Simulation summary

## PbKP (space group P6_3mc, no. 186), (11-20) face, 8.3-Å-thick slab
HISS results
E_vac − E_CBM: 2.46 eV

## Cd3Se2Te (space group Imm2), (010) surface, 13.2 Å film
EV93 results
E_vac − E_CBM: 3.68 eV